First-principles data

Within r2SCAN, AlAs₂B₄Sb₃ (space group Imm2, No. 44) (uniaxial [001] strain of +0.75%) is found to have an atomic volume of 18.2 A^3/atom. Within PBEsol+D3(BJ), Ag₂BaSnTe₄ (space group I222, No. 23) (remark: doubtful: it includes the strain energy of another functional's geometry) is found to have a ΔHf of -0.39 eV atom⁻¹. Within HSE06, Ru3WO8 (space group Immm) (remark: doubtful) is found to have a theoretical minimum vertical band gap of 0.883 eV. Within PBEsol, Ag₄Sr (space group I4/mmm, No. 139) is found to have an atomic volume of 21.4 A^3/atom. AsGaIn₄Sb₄ (space group Imm2, No. 44) was studied in PBEsol, where its Hill-averaged shear modulus GH equals 22.74 GPa, its E_VRH equals 58.63 GPa, its Poisson's ratio νH in the Hill approximation equals 0.289, its Vickers hardness (empirical model) equals 3.433 GPa, its speed of sound (longitudinal, polycrystalline) equals 3.684 km/s and its transverse elastic wave velocity in the polycrystal equals 2.006 km/s. Within PBEsol, AlBGa₂P₄ (space group I4̄2m, No. 121) is found to have a ΔHf of -0.37 eV atom⁻¹. CsNbRb₂Se₃Te (space group Cm, No. 8) was studied in HSE06, where its atomic volume equals 40.7 A^3/atom. Co₄Fe₃Ge (space group P4/mmm, No. 123) was studied in HSE06, where its atomic volume equals 11.8 A^3/atom. HfSnSSe3 (space group Cm) was studied in r2SCAN+SOC, where its hole conductivity effective mass (directional harmonic mean) equals 0.419 m0. D022 VNi3 (space group I4/mmm) (+1.5% biaxial strain in the (001) plane, other dimensions held) was studied in r2SCAN, where its lowest q = 0 optical phonon frequency ν_opt (minus sign if imaginary) equals 198.3 cm-1. Cu₄PtZn₂ (space group I4/mmm, No. 139) was studied in r2SCAN+SOC, where its average DOS within approximately ±0.2 eV of the Fermi level equals 0.190 states/eV per atom. Within TM, PtSe₈SnZr₂ (space group P3m1, No. 156) is found to have a theoretical electronic band gap of 0.15 eV. BiSe₃Si (space group R3̄, No. 148) was studied in rev-vdW-DF2 (remark: without LO-TO splitting), where its highest phonon wavenumber at q = 0 (without LO–TO splitting) equals 517 cm-1. InAgCu2Sn8 (space group I4/mmm) was studied in r2SCAN+rVV10, where its atomic volume equals 24.7 A^3/atom. Within optB86b-vdW, Mg₂O₃Zn (space group Immm, No. 71) is found to have a theoretical electronic band gap of 2.98 eV. ScZr₃ (space group Pmm2, No. 25) was studied in sX-LDA, where its theoretical electronic band gap equals 0.00 eV. SrSi4O9 (space group C2) was studied in PBEsol (remark: without LO-TO splitting), where its highest phonon wavenumber at q = 0 (without LO–TO splitting) equals 1014 cm-1. Within PBEsol, AuRh (space group P4/mmm, No. 123) is found to have an atomic volume of 15.2 A^3/atom. PbHg2ZnS4 (space group R3m) was studied in PBEsol+D3(BJ), where its theoretical electronic band gap equals 0.74 eV. Hf2PdCu (space group P4/mmm) was studied in optB88-vdW (remark: doubtful: it includes the strain energy of another functional's geometry), where its ΔHf equals -0.38 eV atom⁻¹. Within HISS, GdVO4 (space group P4/nbm) (-3% uniaxial strain along [110], other dimensions held) is found to have a largest local spin magnetic moment μ_spin of 6.945 μ_B, a strain energy Es of 7.853 meV atom⁻¹ and a tension-positive uniaxial stress of -7.211 GPa. Within r2SCAN, Al₃As₂InP₂ (space group Amm2, No. 38) (uniaxial [100] strain of +2.4%) is found to have a strain energy Es of 4.559 meV atom⁻¹ and a tension-positive uniaxial stress of 2.643 GPa. Co₂MoNb₂Ta (space group Fmm2, No. 42) was studied in rVV10, where its ΔHf equals -0.15 eV atom⁻¹. Within r2SCAN, Ti4C2AsP (space group P-6m2) is found to have a ΔHf of -1.11 eV atom⁻¹.